Q: What does PET-OMAD-S (machine-learned potential) give for WMo3S5Se3 [Pm] (remark: doubtful: it includes the strain energy of another functional's geometry)?
A: The formation energy from the elements is -0.9 eV per atom.

Task: estimate the DFT-r2SCAN result for matteuccite (NaH₃SO₅).
Answer: formation energy from the elements -1.5 eV per atom
Measurements on it find a formation enthalpy of -1421.7 kJ/mol (298.15 K).